First-principles data

uncovered (111) face of silver, surface Ag atom (bonded to 9 Ag; level with the surface's top heavy atom; one of 16 alike); r²SCAN+rVV10; Ag-Ag bond length (min): 2.87 angstrom; longest Ag–Ag bond length: 2.88 angstrom